Computed values

According to HSE06 ΔSCF on r2SCAN+rVV10 geometries, an S atom (bonded to H and C, and to Hf of the surface; donating an H bond to O) of intact adsorbed BuSH on hydroxylated monoclinic HfO2(-111), with 2.3 terminal OH and 2.3 bridging OH per nm² (coverage 0.76 per nm²) (remark: its lab check passed, but had no case like this) has a core-level S 2p3/2 binding energy (from the vacuum level of the adsorbate-free surface, calibrated to one measured line) of 168.30 eV.
At the RPBE ΔSCF on r2SCAN+rVV10 geometries level, an S atom (bonded to H and C, and to 2 Ru of the surface) of intact adsorbed HexSH on uncovered (0001) face of ruthenium (adsorbed at an areal density of 0.99/nm²) (remark: its lab check passed, but had no case like this; at best metastable, as a reacted form is lower) shows a core-level S 2p3/2 binding energy (from the Fermi level, calibrated to one measured line) of 163.97 eV.
According to r2SCAN ΔSCF on r2SCAN+rVV10 geometries, an S atom (bonded to 4 Mo of the surface) of reacted COS (split into CO (on Mo) and S (on Mo)) on uncovered (110) face of molybdenum (adsorbed at an areal density of 0.89/nm²) (remark: its lab check passed, but had no case like this; other products may be lower) has a core-level S 2p3/2 binding energy (from the Fermi level, calibrated to one measured line) of 161.61 eV.
At the RPBE ΔSCF on r2SCAN+rVV10 geometries level, an S atom (bonded to 4 F, and to Ir of the surface) of intact adsorbed SF4 on uncovered (111) face of iridium (adsorbed at an areal density of 0.98/nm²) (remark: its lab check passed, but had no case like this; at best metastable, as a reacted form is lower) shows a core-level S 2p3/2 binding energy (from the Fermi level, calibrated to one measured line) of 168.14 eV.